When an ordered monolayer of the thiol C11H24OS (R-SH → RS* + H*, R = 11-hydroxyundecyl, H* on a surface anion) on bare monoclinic ZrO2(-111) (2.25 molecules per nm², 1 per cell) is calculated with BEEF-vdW on rev-vdW-DF2 geometries (remark: this kind of calculation missed its lab check; such changes were mostly too negative), the vacuum level shift ΔE_vac on coating, excluding band bending is -1.18 eV. We ran optB88-vdW on rev-vdW-DF2 geometries on an ordered monolayer of the thiol C12H10S (R-SH → RS* + H*, R = biphenyl-4-yl, H* on a surface anion) on uncoated GaN(10-10) substrate (3.04 molecules per nm², 1 per cell) (remark: this kind of calculation missed its lab check; such changes were mostly too negative) and found that its vacuum level shift ΔE_vac on coating, excluding band bending is -0.71 eV. We ran BEEF-vdW on rev-vdW-DF2 geometries on an ordered monolayer of the phosphonic acid C6H6F9O3P (R-PO(OH)2 → RPO3H* + H*, R = 1H,1H,2H,2H-perfluorohexyl, H* on a surface anion) on unmodified HfO₂(001) in the monoclinic phase (3.79 molecules per nm², 1 per cell) (remark: this kind of calculation missed its lab check; such changes were mostly too negative; the surface may rebuild to a lower form) and found that its vacuum level shift ΔE_vac on coating, excluding band bending is 0.20 eV. We ran rev-vdW-DF2 on an ordered monolayer of the carboxylic acid C8H8O2 (R-COOH → RCOO* + ½ H2, R = benzyl) on bare Rh(111) substrate (4.6 molecules per nm², 2 per cell) (remark: this kind of calculation missed its lab check; such changes were mostly too negative) and found that its WF shift vs. uncoated substrate is -1.49 eV. We ran rev-vdW-DF2 on an ordered monolayer of the alcohol C18H38O (R-OH → RO* + H*, R = octadecyl, H* on a surface anion) on uncoated AlN(10-10) substrate (2.59 molecules per nm², 2 per cell) (remark: this kind of calculation missed its lab check; such changes were mostly too negative) and found that its vacuum level shift ΔE_vac on coating, excluding band bending is -0.25 eV. We ran optB88-vdW on rev-vdW-DF2 geometries on an ordered monolayer of the phosphonic acid C8H19O3P (R-PO(OH)2 → RPO3H* + ½ H2, R = octyl) on bare Pt(111) substrate (4.28 molecules per nm², 2 per cell) (remark: this kind of calculation missed its lab check; such changes were mostly too negative; noisy by about 0.05 eV; includes a rearrangement of the surface) and found that its WF shift vs. uncoated substrate is -2.20 eV. When an ordered monolayer of the carboxylic acid C7HF5O2 (R-COOH → RCOO* + ½ H2, R = pentafluorophenyl) on bare Ag(111) substrate (2.78 molecules per nm², 1 per cell) is calculated with BEEF-vdW on rev-vdW-DF2 geometries (remark: this kind of calculation missed its lab check; such changes were mostly too negative), the WF shift vs. uncoated substrate is 0.90 eV. When an ordered monolayer of the sulfonic acid C10H5F17O3S (R-SO3H → RSO3* + H*, R = 1H,1H,2H,2H-perfluorodecyl, H* on a surface anion) on bare α-Al2O3(1-102) (2.74 molecules per nm², 2 per cell) is calculated with r²SCAN+rVV10 on rev-vdW-DF2 geometries (remark: this kind of calculation missed its lab check; such changes were mostly too negative), the vacuum level shift ΔE_vac on coating, excluding band bending is 0.25 eV. When an ordered monolayer of the amine C4H11N (R-NH2 → RNH2*, R = butyl) on bare Ta(110) (3.72 molecules per nm², 2 per cell) is calculated with BEEF-vdW on rev-vdW-DF2 geometries (remark: this kind of calculation missed its lab check; such changes were mostly too negative), the WF shift vs. uncoated substrate is -2.57 eV. When an ordered monolayer of the phosphonic acid C6H7O3P (R-PO(OH)2 → RPO3H* + ½ H2, R = phenyl) on bare Ir(111) substrate (4.49 molecules per nm², 2 per cell) is calculated with r²SCAN+rVV10 on rev-vdW-DF2 geometries (remark: this kind of calculation missed its lab check; such changes were mostly too negative), the WF shift vs. uncoated substrate is -2.54 eV. When an ordered monolayer of the amine C4H11N (R-NH2 → RNH2*, R = butyl) on bare Ni(111) substrate (5.5 molecules per nm², 2 per cell) is calculated with optB88-vdW on rev-vdW-DF2 geometries (remark: this kind of calculation missed its lab check; such changes were mostly too negative; noisy by about 0.05 eV), the WF shift vs. uncoated substrate is -3.37 eV. We ran rev-vdW-DF2 on an ordered monolayer of the carboxylic acid C7H6O2 (R-COOH → RCOO* + ½ H2, R = phenyl) on bare Nb(110) substrate (3.72 molecules per nm², 2 per cell) (remark: this kind of calculation missed its lab check; such changes were mostly too negative; a carboxylate has bent over, and binds through its carbon too) and found that its WF shift vs. uncoated substrate is -1.13 eV.